Calculations on the V$_{O}$-V$_{O}$ complex in cubic Sc$_{2}$O$_{3}$ [Ia$\bar{3}$] with HSE06 yield a binding energy E$_{b}$ for (V$_{O}$-V$_{O}$) (q = +4) from V$_{O}$ (q = +2) + V$_{O}$ (q = +2) (positive if bound) of -0.80 eV, a binding energy E$_{b}$ for (V$_{O}$-V$_{O}$) (q = +3) from V$_{O}$ (q = +1) + V$_{O}$ (q = +2) (positive if bound) of -0.37 eV, a binding energy E$_{b}$ for (V$_{O}$-V$_{O}$) (q = +2) from V$_{O}$ (q = +1) + V$_{O}$ (q = +1) (positive if bound) of -0.09 eV, a binding energy E$_{b}$ for (V$_{O}$-V$_{O}$) (q = +1) from V$_{O}$ (q = 0) + V$_{O}$ (q = +1) (positive if bound) of 0.36 eV, a binding energy E$_{b}$ for (V$_{O}$-V$_{O}$) (q = 0) from V$_{O}$ (q = 0) + V$_{O}$ (q = 0) (positive if bound) of 0.17 eV and a binding energy E$_{b}$ for (V$_{O}$-V$_{O}$) (q = -1) from V$_{O}$ (q = -1) + V$_{O}$ (q = 0) (positive if bound) of 0.36 eV.